Computed values

Q: What does DFT (r2SCAN) give for monoclinic Ga2Au3Y2 (C2/m, no. 12)?
A: The bulk modulus K is 103 GPa.

Q: What does r2SCAN+U shifted to the HSE06 gap give for rhombohedral MoVSc2O6 (R3, no. 146)?
A: The n_⊥c (λ = 589 nm) is 2.30 and the refractive index n_c at 589 nm is 2.25.

Q: What does r2SCAN+rVV10 shifted to the HSE06 gap give for monoclinic C4H16CoN11O3 (C2/c, no. 15)?
A: The refractive index in the long-wavelength limit is 1.78, the optical dielectric constant is 3.16, the index of refraction at 589 nm is 1.82, the Δn (long-wavelength limit) is 0.258, the refractive-index anisotropy at 589 nm is 0.299 and the Abbe no. is 25.

Q: What does DFT (r2SCAN) give for the 99Ru Mössbauer effect in tetragonal Ir3RuLa2Ge4 (P-4m2, no. 115)?
A: The δ(Ru) relative to metallic Ru is -0.47 mm/s, the Ru quadrupole interaction eQV_zz is 0.35 mm/s, the EFG tensor eigenvalue V_zz for Ru is 4.49 ×10²¹ V/m² and the (V_xx − V_yy)/V_zz at the Ru site is 0.00.